Computed values

Within r2SCAN on r2SCAN+rVV10 geometries, substitutionally doped 2H-MoTe$_2$ (P63/mmc, O on Te, site fraction 6.25%, N_O = 1.6×10²¹ cm⁻³) (ordered uncharged dopants in a bulk layered crystal, r2SCAN+rVV10-optimized lattice of the undoped material, spin-orbit effects ignored) (remark: the same calculation in HSE06 missed its lab check; other states lie between the host-like edges) is found to have a theoretical change in E$_g$ with doping (host-like valence edge to host-like conduction edge) of -0.210 eV.
Within LAK on r2SCAN geometries, cubic ZnS (F-43m) containing 1.6×10²¹ cm⁻³ substitutional I on S sites (6.25% site fraction) (periodically doped with neutral impurities, r2SCAN cell parameters from before doping, excluding SOC) (remark: the same calculation in HSE06 missed its lab check) is found to have a theoretical change in E$_g$ with doping (host-like valence edge to host-like conduction edge) of -0.107 eV.
In$_2$O$_3$ (Ia-3) doped with molybdenum to 4.8×10²⁰ cm⁻³ (1.56% of the indium sites) (charge-neutral periodic doping, site bonded to 6 oxygen atoms, cell fixed to the undoped r2SCAN lattice, dopant site symmetry -3, no spin-orbit interaction) was studied in TASK on r2SCAN geometries (remark: the same calculation in HSE06 missed its lab check; another form is close in energy, and other methods may prefer it; dopant states pin the Fermi level, so the carrier count is an estimate), where its theoretical change in E$_g$ with doping (host-like valence edge to host-like conduction edge) equals 0.074 eV.
GaP (F-43m) with Ge on 3.12% of the P sites (7.7×10²⁰ cm⁻³) (periodic array of neutral dopants, at the undoped r2SCAN lattice, no spin-orbit coupling) was studied in LAK on r2SCAN geometries (remark: the same calculation in HSE06 missed its lab check), where its theoretical change in E$_g$ with doping (host-like valence edge to host-like conduction edge) equals -0.174 eV.
Al-substituted InP (F-43m, In-site dopant fraction 6.25%, dopant concentration 1.2×10²¹ cm⁻³) (periodically arranged neutral impurities, cell dimensions from r2SCAN+rVV10 for the undoped crystal, no spin-orbit interaction) was studied in LAK on r2SCAN geometries (remark: the same calculation in HSE06 missed its lab check), where its theoretical change in E$_g$ with doping (host-like valence edge to host-like conduction edge) equals 0.051 eV.
Within TASK on r2SCAN geometries, InSb (F-43m) with C on 6.25% of the Sb sites (9.0×10²⁰ cm⁻³) (periodic array of neutral dopants, at the undoped r2SCAN+rVV10 lattice, no spin-orbit coupling) (remark: the same calculation in HSE06 missed its lab check) is found to have a theoretical change in E$_g$ with doping (host-like valence edge to host-like conduction edge) of -0.377 eV.
Within LAK on r2SCAN geometries, InN:Ge (P6₃mc) with [Ge] = 4.5×10²⁰ cm⁻³ (1.39% of In sites) (periodically doped with neutral impurities, r2SCAN cell parameters from before doping, excluding SOC) (remark: the same calculation in HSE06 missed its lab check) is found to have a theoretical change in E$_g$ with doping (host-like valence edge to host-like conduction edge) of -0.018 eV.
Within DFT-r2SCAN, Ge:Ti (Fd-3m, [Ti] = 6.8×10²⁰ cm⁻³, 1.56% of Ge sites) (periodically doped with neutral impurities, r2SCAN cell parameters from before doping, excluding SOC, CB edge read at the L point) (remark: the same calculation in HSE06 missed its lab check; other states lie between the host-like edges; the band edge that is followed isn't the host's outermost in this method) is found to have a theoretical change in E$_g$ with doping (host-like valence edge to host-like conduction edge) of 0.234 eV.
cubic BN (F-43m) containing 1.3×10²¹ cm⁻³ substitutional Si on B sites (1.56% site fraction) (periodically doped with neutral impurities, r2SCAN cell parameters from before doping, excluding SOC) was studied in HSE06 on r2SCAN geometries (remark: this method missed its lab check), where its theoretical change in E$_g$ with doping (host-like valence edge to host-like conduction edge) equals -0.179 eV.
In-doped cubic ZnS (F-43m) with 1.56% of the Zn sites substituted (4.0×10²⁰ cm⁻³) (periodically doped with neutral impurities, r2SCAN cell parameters from before doping, excluding SOC) was studied in TASK on r2SCAN geometries (remark: not checked against measurements; other states lie between the host-like edges), where its theoretical change in E$_g$ with doping (host-like valence edge to host-like conduction edge) equals -0.089 eV.
AlAs:Be (F-43m, N_Be = 6.8×10²⁰ cm⁻³, 3.12% of Al sites) (periodically doped with neutral impurities, r2SCAN cell parameters from before doping, excluding SOC) was studied in LAK on r2SCAN geometries (remark: the same calculation in HSE06 missed its lab check), where its theoretical change in E$_g$ with doping (host-like valence edge to host-like conduction edge) equals -0.022 eV.
Within LAK on r2SCAN geometries, wurtzite CdSe (P63mc) with Al on 2.78% of the Cd sites (4.9×10²⁰ cm⁻³) (periodic array of neutral dopants, at the undoped r2SCAN+rVV10 lattice, no spin-orbit coupling) (remark: the same calculation in HSE06 missed its lab check) is found to have a theoretical change in E$_g$ with doping (host-like valence edge to host-like conduction edge) of -0.024 eV.
Within LAK on r2SCAN geometries, InSb:Be (F-43m, N_Be = 4.5×10²⁰ cm⁻³, 3.12% of In sites) (periodically arranged neutral impurities, cell dimensions from r2SCAN+rVV10 for the undoped crystal, no spin-orbit interaction) (remark: the same calculation in HSE06 missed its lab check) is found to have a theoretical change in E$_g$ with doping (host-like valence edge to host-like conduction edge) of 0.014 eV.
InAlP2 (P-4m2) with Cd on 6.25% of the Al sites (6.8×10²⁰ cm⁻³) (ordered alloy, periodic array of neutral dopants, at the undoped r2SCAN lattice, no spin-orbit coupling) was studied in TASK on r2SCAN geometries (remark: the same calculation in HSE06 missed its lab check; the band edge that is followed isn't the host's outermost in this method), where its theoretical change in E$_g$ with doping (host-like valence edge to host-like conduction edge) equals -0.021 eV.
Within HSE06 on r2SCAN geometries, Te-substituted GaAlAs$_2$ (P-4m2, 6.25% of the As sublattice, dopant concentration 1.4×10²¹ cm⁻³) (ordered alloy phase, periodic dopants in the neutral charge state, undoped r2SCAN lattice vectors, spin-orbit effects omitted) (remark: this method missed its lab check) is found to have a theoretical change in E$_g$ with doping (host-like valence edge to host-like conduction edge) of 0.020 eV.
Within TASK on r2SCAN geometries, anatase TiO$_2$:Hf (I41/amd) with Hf_Ti on 3.12% of Ti sites, 9.1×10²⁰ cm⁻³ (periodically doped with neutral impurities, r2SCAN cell parameters from before doping, excluding SOC) (remark: the same calculation in HSE06 missed its lab check) is found to have a theoretical change in E$_g$ with doping (host-like valence edge to host-like conduction edge) of 0.038 eV.
Within TASK on r2SCAN geometries, InGaZnO$_4$ (space group R3m) doped with 1.4×10²¹ cm⁻³ Re on 11.1% of the In sites (Ga/Zn layer-ordered crystal, periodic neutral dopants, pristine r2SCAN cell, no SOC) (remark: the same calculation in HSE06 missed its lab check) is found to have a theoretical change in E$_g$ with doping (host-like valence edge to host-like conduction edge) of -0.017 eV.
2H-WS$_2$ (P63/mmc) with a substitutional Te_S density of 7.7×10²⁰ cm⁻³ (2.08% of the S sublattice) (ordered uncharged dopants in a bulk layered crystal, r2SCAN+rVV10-optimized lattice of the undoped material, spin-orbit effects ignored) was studied in HSE06 on r2SCAN+rVV10 geometries (remark: this method missed its lab check), where its theoretical change in E$_g$ with doping (host-like valence edge to host-like conduction edge) equals -0.042 eV.
Within DFT-r2SCAN, 4H-SiC (P63mc) at a substitutional Ti doping level of 7.6×10²⁰/cm³ (1.56% of C lattice sites) (charge-neutral periodic doping, quasicubic site bonded to 4 silicon atoms, cell fixed to the undoped r2SCAN lattice, dopant site symmetry m, no spin-orbit interaction) (remark: the same calculation in HSE06 missed its lab check; other states lie between the host-like edges) is found to have a theoretical change in E$_g$ with doping (host-like valence edge to host-like conduction edge) of 0.151 eV.
Within HSE06 on r2SCAN geometries, BAs (F-43m) with Zn on 1.56% of the B sites (5.7×10²⁰ cm⁻³) (periodic array of neutral dopants, at the undoped r2SCAN lattice, no spin-orbit coupling) (remark: this method missed its lab check) is found to have a theoretical change in E$_g$ with doping (host-like valence edge to host-like conduction edge) of -0.163 eV.
Within HSE06 on r2SCAN geometries, InP (F-43m) with B on 6.25% of the In sites (1.2×10²¹ cm⁻³) (periodic array of neutral dopants, at the undoped r2SCAN+rVV10 lattice, no spin-orbit coupling) (remark: this method missed its lab check) is found to have a theoretical change in E$_g$ with doping (host-like valence edge to host-like conduction edge) of -0.225 eV.
InSb:Ga (F-43m, N_Ga = 4.5×10²⁰ cm⁻³, 3.12% of In sites) (periodically arranged neutral impurities, cell dimensions from r2SCAN+rVV10 for the undoped crystal, no spin-orbit interaction) was studied in DFT-r2SCAN (remark: the same calculation in HSE06 missed its lab check), where its theoretical change in E$_g$ with doping (host-like valence edge to host-like conduction edge) equals -0.041 eV.
anatase TiO$_2$ (I41/amd) doped with Hf on 6.25% of the Ti sites (1.8×10²¹ cm⁻³) (periodically doped with neutral impurities, r2SCAN cell parameters from before doping, excluding SOC) was studied in TASK on r2SCAN geometries (remark: the same calculation in HSE06 missed its lab check), where its theoretical change in E$_g$ with doping (host-like valence edge to host-like conduction edge) equals 0.059 eV.
Within TASK on r2SCAN geometries, GaAlAs2 (P-4m2) with Be on 3.12% of the Ga sites (3.4×10²⁰ cm⁻³) (ordered alloy, periodic array of neutral dopants, at the undoped r2SCAN lattice, no spin-orbit coupling) (remark: the same calculation in HSE06 missed its lab check) is found to have a theoretical change in E$_g$ with doping (host-like valence edge to host-like conduction edge) of 0.005 eV.